{"compound": "Nb2O5", "space_group": "Pmmn", "method": "DD-RSH-CAM", "calculated E_g^dir [eV]": 5.379, "experiment": "Nb2O5 (orthorhombic, Pbam): band gap = 3.5 eV"}
{"compound": "trigonal Rh₂Ga₂Ge", "space_group": "P3̄m1", "system": "lattice fixed to that of Co₂Ga₂Ge", "method": "PBEsol+SOC", "calculated electronic band gap [eV]": 0.0}
{"compound": "monoclinic Sr₂Ag₃In", "space_group": "Cm", "system": "at 1 gigapascals", "method": "vdW-DF2", "near-Fermi-level density of states (DOS, window half-width ≈ 0.2 eV) [states/eV per atom]": 0.627}
{"compound": "cubic In₃PtSn₈", "space_group": "Pm3̄m", "method": "r2SCAN+SOC", "formation energy per atom [eV atom⁻¹]": 0.0}
{"compound": "orthorhombic Cd₂ZnSSe₂", "space_group": "Imm2", "method": "HISS+SOC", "calculated E_g^dir [eV]": 2.131}
{"compound": "orthorhombic Pb₂Sb₂O₇", "space_group": "Imma", "method": "r2SCAN", "m_e* [m_e]": 0.75}
{"compound": "orthorhombic WRh₂Cu", "space_group": "Pmmm", "method": "PET-MAD-S 1.6 (machine-learned potential)", "bulk elastic modulus [GPa]": 219}
{"compound": "orthorhombic V₄CN₃", "space_group": "Cmm2", "method": "PET-OMat-S (machine-learned potential)", "bulk elastic modulus [GPa]": 329}
{"compound": "Pb2SnZnSe4", "space_group": "Pm", "method": "HSE06", "calculated electronic band gap [eV]": 1.6}
{"compound": "tetragonal HgCd₂S₃", "space_group": "I4̄m2", "method": "PBEsol", "VRH shear modulus G [GPa]": 16.93, "polycrystalline Young's modulus (Hill) [GPa]": 46.51, "C11 [GPa]": 90.12, "C12 [GPa]": 38.72, "C13 [GPa]": 54.94}
{"compound": "ZnCd3S4", "space_group": "I-42m", "method": "PBEsol", "remark": "without LO-TO splitting", "highest Γ-point phonon frequency [cm⁻¹]": 302}
{"compound": "Sc2InAlN4", "space_group": "R-3m", "system": "-1% uniaxial strain along [0001]", "method": "PET-MAD-S 1.6 (machine-learned potential)", "V/N [Å³ per atom]": 11}
{"compound": "rhombohedral TiRuO₃", "space_group": "R3̄", "method": "MACE-MPA-0 (machine-learned potential)", "remark": "doubtful: it relaxed to a cell whose proportions differ from the given one's by over 8%", "bulk elastic modulus [GPa]": 192}
{"compound": "orthorhombic WRh", "space_group": "Pmma", "system": "+1.2% equibiaxial strain in (010)", "method": "r2SCAN+SOC", "V/N [Å³ per atom]": 15}
{"compound": "triclinic ZnIn₂S₂Se₂", "space_group": "P1", "system": "at 6 gigapascals", "method": "r2SCAN+SOC", "V/N [Å³ per atom]": 23}
{"compound": "wurtzite BeSe", "space_group": "P63mc", "system": "+3% shear strain between [1-100] and [11-20]", "method": "DD-r2SCANH", "calculated E_g^dir [eV]": 5.399, "experiment": "unstrained BeSe (zincblende, F-43m): smallest direct gap = 5.5 eV (direct gap at zone centre)"}